Q: What does revPBE give for GaS in P-6m2, no. 187?
A: The m_e* is 0.54 mₑ.

Q: What does PBEsol give for InScYN3 in I4mm, no. 107?
A: The m_e* is 0.27 mₑ.

Task: estimate the PBEsol result for NbSe2Br2 in P-1, no. 2.
Answer: m_e* 1.17 mₑ

Task: estimate the PBEsol result for AlGaInAs3 in Imm2, no. 44 (remark: doubtful: the gap is so narrow that the bands may be inverted).
Answer: m_e* 0.02 mₑ

Q: What does PBE give for TiHfS4 in Pc, no. 7?
A: The m_e* is 0.88 mₑ.

Q: What does PBE give for CdZnSe2 in P3m1?
A: The m_e* is 0.07 mₑ.

Task: estimate the PBE+D3(BJ) result for an isolated sheet of monoclinic InSe in C2/m, no. 12 (1-layer-thick film).
Answer: m_e* 0.33 mₑ

Task: estimate the PBE+D3 result for Al3As2P in Cmc21, no. 36 (remark: doubtful).
Answer: m_e* 0.32 mₑ

Q: What does vdW-DF give for SrCdF4 in P4/mmm?
A: The m_e* is 0.53 mₑ.

Task: estimate the PBE result for In2AlPAs2 in Cm.
Answer: m_e* 0.04 mₑ

Task: estimate the PW91 result for Cu6AgKO4 in R-3m, no. 166.
Answer: m_e* 4.07 mₑ

Task: estimate the PBE+D3(BJ) result for SnCdMgGeO6 in R3, no. 146.
Answer: m_e* 0.22 mₑ

Q: What does LAK give for Sn2Pb4Se4TeS in Amm2, no. 38 (remark: doubtful: the gap is so narrow that the bands may be inverted)?
A: The m_e* is 0.22 mₑ.

Q: What does r²SCAN+D3(BJ) give for PtHfS2Se2 in Pm, no. 6?
A: The m_e* is 0.42 mₑ.

Q: What does vdW-DF-C09 give for an isolated sheet of MoWSe4 in C2/m, no. 12 (1-layer-thick film)?
A: The m_e* is 0.46 mₑ.

Task: estimate the PBEsol result for GaAl5N6 in P31m, no. 157.
Answer: m_e* 0.29 mₑ

Task: estimate the rev-vdW-DF2 result for SrCsBrCl2 in P4mm, no. 99.
Answer: m_e* 0.39 mₑ

Task: estimate the SCAN result for CdZnMg8O10 in C2/m, no. 12.
Answer: m_e* 0.35 mₑ

Q: What does PBE+D3 give for an isolated sheet of 1T-SnSe2 (4-layer slab)?
A: The m_e* is 0.34 mₑ.

Task: estimate the r²SCAN result for Al5PAs3Sb in Imm2, no. 44 (remark: doubtful).
Answer: m_e* 0.37 mₑ

Q: What does PBE+D3(BJ) give for an isolated sheet of PtSnS2Se2 in Pm, no. 6 (1-layer-thick film)?
A: The m_e* is 0.46 mₑ.

Q: What does PBE give for Y3TlZnAs4 in P-43m?
A: The m_e* is 0.70 mₑ.

Task: estimate the PBEsol result for Co4Sc3LaTe4 in P-43m, no. 215.
Answer: m_e* 0.64 mₑ

Task: estimate the r²SCAN result for Ge2SnN4 in Pm, no. 6.
Answer: m_e* 0.20 mₑ

Q: What does WC give for ZnMg3Se4 in P-43m, no. 215?
A: The m_e* is 0.16 mₑ.

Task: estimate the r²SCAN result for Pb3SSeTe in P3m1, no. 156.
Answer: m_e* 0.16 mₑ

Task: estimate the LDA result for Al3In3SbP5 in Cm, no. 8 (remark: doubtful).
Answer: m_e* 0.11 mₑ

Task: estimate the PBE+D3(BJ) result for Ga2SeS in R3m, no. 160.
Answer: m_e* 0.15 mₑ

Q: What does AM05 give for Li3Na5O4 in P-43m, no. 215?
A: The m_e* is 0.42 mₑ.

Task: estimate the rVV10 result for GeSb2S2Te2 in R3m, no. 160.
Answer: m_e* 0.18 mₑ

Q: What does PBEsol+D3(BJ) give for a sheet of BiSbSeTe2 in R3m (2 layers)?
A: The m_e* is 0.08 mₑ.

Q: What does PBE give for Sc2GeSiO7 in Cm, no. 8?
A: The m_e* is 2.39 mₑ.